{"compound": "monoclinic CuAu2FrSe2", "space_group": "C2/m, no. 12", "method": "PBEsol", "formation energy [eV/atom]": -0.38}